DFT results

compound; method; remark; harmonic free energy of adsorption at 10 Pa (200 °C) [eV]; harmonic free energy of adsorption at 10 Pa (300 °C) [eV]; harmonic free energy of adsorption at 10 Pa (400 °C) [eV]
SiF2 adsorbed on Si-terminated CoSi2(111); RPBE//rev-vdW-DF2; the same calculation in rev-vdW-DF2 missed its lab check on binding energies; -0.29; -0.04; 0.21
adsorbed CH3C(CH2)NH2 on Ni/Si-terminated NiSi(111); r2SCAN+rVV10//rev-vdW-DF2; the same calculation in rev-vdW-DF2 missed its lab check on binding energies; -1.17; -0.87; -0.56
SiO adsorbed on Al/Co-terminated CoAl(110); rev-vdW-DF2; this method missed its lab check on binding energies; -1.56; -1.31; -1.07
C2H2 on the (111) surface of platinum; optB88-vdW//rev-vdW-DF2; the same calculation in rev-vdW-DF2 missed its lab check on binding energies; -1.25; -0.99; -0.73